First-principles data

Q: What does HSE06 hybrid DFT give for a dangling bond on a Ge atom bound to three Si atoms in the vicinity of the unstrained Si₀.₇₅Ge₀.₂₅(001)–SiO₂ interface (0.5 Å into the Si0.75Ge0.25 from interface 2, total charge 0, reaction: Ge• + HCl → Ge-Cl + H) (remark: one path at one site in one model; the released atom ends up bonded, not free; not checked against measurements)?
A: The relative energy of the initial state (zero: separated neutral dangling bond and HCl gas molecule) is 0.20 eV, the transition-state energy, ETS, with the bare neutral dangling bond and HCl in the gas phase as the energy zero is 1.16 eV and the energy of the reaction-path end point relative to the neutral dangling bond and HCl at infinite separation is 0.32 eV.